First-principles data

compound; case; theory; remark; relaxation volume of the defect with charge +2, electron chemical potential at the VBM [Å^3]; relaxation volume for q = +2, EF at the CBM [Å^3]
cubic Y2O3; complex formed by Al incorporated on the Y sublattice and N incorporated on the O sublattice, most stable geometry for each charge state; DFT-r2SCAN; not checked against measurements; -4.0; 4.7